DFT results

AlSc2N3 in P-3m1, +2% biaxial strain in the (10-10) plane by DFT-PBEsol → lowest zone-centre optic mode frequency (negative when imaginary) 165.2 1/cm, orientation-averaged phonon thermal conductivity at 300 K 14.75 W/m-K, κL (⊥ c, 300 K) 15.27 W/m-K, κph ∥ c at 300 K 13.70 W/m-K, mean phonon thermal conductivity κph at 300 K, excluding phonon-isotope scattering 14.75 W/m-K
Ir3Ag in Pm-3m by DFT-PBEsol → near-Fermi-level density of states (DOS, window half-width ≈ 0.4 eV) 1.429 states/eV per atom, G_Hill 117.6 GPa, aggregate Young's modulus Y (VRH) 312.0 GPa, highest zone-center phonon frequency of the computed cell 216.6 1/cm, ΔE_mix vs. Fm-3m Ir and Fm-3m Ag 475.1 meV atom⁻¹, Poisson's ratio (Hill) 0.327